First-principles data

| formula | system | method | remark | result |
|---|---|---|---|---|
| a-SiO<sub>2</sub> (4.1 OH/nm²) | C atom (in C7H6O; bonded to H and 2 C; one of 5 alike) of reacted benzaldehyde (inserted into a surface Si-O bond), coverage 0.69 × 10¹⁴ cm⁻² | r2SCAN ΔSCF on r2SCAN+rVV10 geometries | not checked against measurements; one small patch, and a learned potential made the glass; the surface is metastable, as it has a lower form; other products may be lower | core-level C 1s binding-energy shift (relative to C bonded to H and 2 C in gaseous benzaldehyde, a mean over 5 such atoms) -0.57 eV; initial-state part of the C 1s shift (relative to C bonded to H and 2 C in gaseous benzaldehyde, a mean over 5 such atoms) 0.07 eV; final-state (screening) part of the C 1s shift (relative to C bonded to H and 2 C in gaseous benzaldehyde, a mean over 5 such atoms) -0.64 eV |
| a-Si<sub>3</sub>N<sub>4</sub> terminated by F (4.3 nm⁻²) and NH (4.3 nm⁻²) | C atom (in C2H3O2; bonded to 3 H and C) of reacted acetic acid (split into C2H3O2 (on Si) and H (on N)), coverage 0.86 × 10¹⁴ cm⁻² | r2SCAN ΔSCF on r2SCAN+rVV10 geometries | not checked against measurements; one small patch, and a learned potential made the glass; the surface is metastable, as it has a lower form; other products may be lower | C 1s CLS vs. the C site with 3 H and one C as bonded neighbors in gas-phase AcOH -0.91 eV; C 1s chemical shift in the initial-state approximation, referenced to carbon bonded to 3 H and one C in the free AcOH molecule 0.14 eV; ΔBE_final-state(C 1s) vs. C bonded to 3 H and C in AcOH(g) -1.05 eV |
| hydroxyl-terminated α-Al<sub>2</sub>O<sub>3</sub>(0001) at a bridging OH coverage of 15.3 nm⁻² | C atom (bonded to H, O and 2 C; C-O 1.43 Å, C-C 1.52 Å; one of 3 alike) of intact adsorbed Ti(OiPr)4, coverage 0.73 × 10¹⁴ cm⁻² | HSE06 ΔSCF on r2SCAN+rVV10 geometries | not checked against measurements | core-level C 1s binding-energy shift (relative to C bonded to H, O and 2 C in gaseous Ti(OiPr)4) -0.88 eV |
| bare, unpassivated (-111) surface of the monoclinic polymorph of HfO<sub>2</sub> | C atom (in C3H5O2; bonded to 2 O and C) of reacted EtCOOH (split into C3H5O2 (on Hf) and H (on O)), coverage 0.76 × 10¹⁴ cm⁻² | PBEsol ΔSCF on r2SCAN+rVV10 geometries | not checked against measurements; other products may be lower; less sure, as electrons probably drifted into a level that the hole pulls down | core-level C 1s binding-energy shift relative to C bonded to 2 O and C in gaseous EtCOOH -1.21 eV |
| hydroxylated monoclinic ZrO<sub>2</sub>(-111) surface (4.5 bridging OH/nm²) | C atom (bonded to 2 C and F, and to Zr of the surface) of intact adsorbed hexafluorobutadiene, coverage 0.75 × 10¹⁴ cm⁻² | r2SCAN ΔSCF on r2SCAN+rVV10 geometries | not checked against measurements | C 1s ΔBE relative to C bonded to 2 C and F in the isolated gas-phase C<sub>4</sub>F<sub>6</sub> molecule -3.65 eV; initial-state part of the C 1s shift (relative to C bonded to 2 C and F in gaseous C4F6) -1.97 eV; final-state (screening) part of the C 1s shift (relative to C bonded to 2 C and F in gaseous C4F6) -1.68 eV |
| dimer-reconstructed Si<sub>0.5</sub>Ge<sub>0.5</sub>(100) bearing OH on Si and H on Ge in all dimers, in an alternating left-right pattern along the row | C atom (in C2H5; bonded to 3 H and C) of reacted AlEt3 (split into C4H11AlO (with OH from the slab, with no bond to the surface) and C2H5 (on Si)), coverage 0.82 × 10¹⁴ cm⁻² | HSE06 ΔSCF on r2SCAN+rVV10 geometries | not checked against measurements; one random arrangement of the alloy; other products may be lower | C 1s binding energy shift relative to C bonded to 3 H and C in gas-phase AlEt3 -1.18 eV |
| Ge(100)-(2×1), with one H on each dimer atom | C atom (in CH3; bonded to 3 H, and to Ge of the surface) of reacted GaMe3 (split into C2H6Ga (on Ge) and CH3 (on Ge)), coverage 0.78 per nm² | PBEsol ΔSCF on r2SCAN+rVV10 geometries | not checked against measurements; other products may be lower | C 1s BE shift relative to C coordinated to 3 H and one Ga in trimethylgallium (TMG) vapor -0.67 eV |
| bare RuAl(110) | C atom (bonded to 2 C and O, and to Ru of the surface; one of 2 alike) of intact adsorbed acetylacetone (enol), coverage 1.00 per nm² | RPBE ΔSCF on r2SCAN+rVV10 geometries | not checked against measurements | core-level C 1s binding-energy shift (relative to C bonded to O and 2 C in gaseous Hacac, C-O 1.25 Å, C-C 1.43 to 1.50 Å, after adding the adsorbate-free surface's work function) -2.20 eV |